DFT results

Mo6PtAl in Pm-3 | DFT-PBEsol | DOS within ~0.4 eV of E_F: 0.651 states/eV per atom
PbSnS2 in Amm2, neutral S-on-Pb antisite, 24-atom cell, from the pure elements | DFT (LDA) (remark: doubtful: it includes the strain energy of another functional's geometry) | formation energy E_f: 2.42 eV
WVS4 in P-6m2, P(S) (next to 3 W), doped with 25% phosphorus | TPSS (remark: doubtful: the run may have ended in a false, metastable or unconverged electronic or spin state) | DOS within ~0.4 eV of E_F: 0.732 states/eV per atom | total magnetization of the cell: 0.003 μB | largest single-site spin moment (m_max): 0.001 μB
C11b WSi2, Mo(W), (001)-oriented, in-plane biaxial strain of -3.6%, 1 of 9 sites doped | DFT-PBEsol | substitutional energy: -0.53 eV
Hf2S in P6_3/mmc, Br(S), substituted fraction x = 1/8 | DFT-PBE | a: 3.378 Å | c-axis lattice parameter: 11.94 Å | ⟨d⟩ from the doped site to its 6 NNs: 2.748 Å | ΔV/V (per-atom volumes): 1.014 %
Sc2InAlN4 in P2/m, Sn(In), substituted fraction x = 1/4 | DFT-PBE | a: 5.417 Å | lattice parameter b: 3.175 Å | c-axis lattice parameter: 5.490 Å | ⟨d⟩ from the doped site to its 6 NNs: 2.216 Å | ΔV/V (per-atom volumes): -0.449 %
(010)-oriented K3Na2Cl5 surface in Immm, 12.1 Å thick film | DFT-PBEsol | calculated energy band gap: 4.96 eV
3C-SiC in F-43m, (110) surface, 15.4 Å film, hydrogen-capped | HSE06@PBE | calculated energy band gap: 2.61 eV [experiment: bulk SiC (β (cubic, diamond-type), F-43m): band gap = 2.2 eV]
(10-10)-oriented InGaS3 surface in R32, 5.5 Å thick film | DFT-PBEsol | electron affinity: 4.43 eV
InAs, thin film exposing the (110) face, roughly 13 angstroms thick | DFT-PBE | electron affinity: 4.37 eV
(001)-oriented Ni3Sn2Sb2 surface in C2/m, 10.2 Å thick film | DFT-PBE | DOS within ~0.2 eV of E_F: 0.475 states/eV per atom
NbWTe4 in P-6m2, As(Te) (next to 3 W), substituted fraction x = 1/16 | DFT-PBE (remark: doubtful: the average over energy may be far from the value at the Fermi level itself, and can even change the other way) | DOS within ~0.4 eV of E_F: 0.546 states/eV per atom